Simulation summary

BeCdHg4Zn2Te8 (Cm) by HSE06 -> computed smallest direct gap 0.775 eV
zinc-blende aluminum arsenide by HSE06@PBE -> computed band gap 2.09 eV [measured: band gap 2.16 eV (298 K)]
trigonal PbMg<sub>7</sub>S<sub>6</sub>Se<sub>2</sub> (P3m1) by PBEsol (remark: without LO-TO splitting) -> highest zone-center phonon frequency 390 cm⁻¹
tetragonal NiCu<sub>7</sub> (I4/mmm) by PBEsol -> formation energy 0.00 eV per atom